Calculated properties

LaPtO (space group Cmcm, #63) by r²SCAN → E_f -2.3 eV per atom
niobium disilicide (NbSi2) (space group Ccce, #68) by GGA-PBEsol → calculated bandgap 0.0 eV; vs observed: NbSi2 (P6222): band gap = 0 eV (a metal, no gap)
AcNiRu (space group Imma) by r²SCAN → shear elastic modulus 29 GPa, elastic modulus (E) 81 GPa
CsRbTl2Te4 (space group I422) by r2SCAN+rVV10 → B0 19 GPa
Co3Ni4Ga5 (space group Pmm2), neutral Co vacancy by r²SCAN → change in net magnetic moment per vacancy -1.91 Bohr magnetons
AuAlF8 (space group P-1, #2), (001) facet by HSE06, as a correction to r2SCAN+rVV10 → HSE06 ionisation potential (IP) 11.31 eV, electron affinity (EA) from the HSE06 hybrid functional 7.73 eV
silicon nitride (Si3N4) (space group C2/m, #12) by r²SCAN → density ρ 3.03 g/cm³, crystal binding energy relative to isolated atoms 5.87 eV per atom; vs observed: Si3N4 (phase not stated): density = 3.18 g/cm³ (ceramic, >99% pure); Si3N4 (α, P31c): cohesive energy = 3993.2 kJ/mol
W3IrB3 (space group Cmcm) by r²SCAN → magnetization M 0.0 Bohr magnetons per atom